Computed values

We ran ωB97X-D3(BJ) on gaseous TeCl(SH)⁺ (doublet, cation of: chloro(sulfanyl)tellurium) and found that its Te–Cl distance is 2.244 Å, its Te–S distance is 2.306 Å and its Cl–Te–S interatomic angle is 96 deg.
We ran ωB97X-D3(BJ) on gaseous TeCl(NH2) (name: amidochlorotellurium) and found that its Te–Cl distance is 2.348 Å, its Te–N distance is 1.967 Å and its Cl–Te–N interatomic angle is 101 deg.
When gaseous TeCl(NEtMe)⁺ (doublet, cation of: chloro(ethylmethylamido)tellurium) is calculated with ωB97X-D3(BJ) (remark: the ion is at best metastable), the Te–Cl distance is 2.263 Å, the Te–N distance is 1.956 Å and the Cl–Te–N interatomic angle is 99 deg.
We ran ωB97X-D3(BJ) on gaseous TeCl(SH) (name: chloro(sulfanyl)tellurium) and found that its Te–Cl distance is 2.331 Å, its Te–S distance is 2.331 Å and its Cl–Te–S interatomic angle is 100 deg.